DFT results

With r2SCAN+rVV10, we obtain for a ferroelectric Pca2_1 Hf0.5Zr0.5O2(001) film sandwiched between Ti-terminated TiN(111) electrodes under short-circuit conditions (8 cation planes thick, ordered alloy, rock-salt TiN strained to fit the film, abrupt single-domain model, polarization counted from cubic fluorite, polarized from bottom to top, with one O vacancy in the outermost layer at the top interface, one per 79 Å², neutral cell, planes counted from the interface that the polarization points away from) (remark: not checked against measurements; the film became distorted at an interface) a g(EF) for cation layer 7 of 0.061 per eV per cation and a g(EF) for cation layer 8 of 0.36 per eV per cation.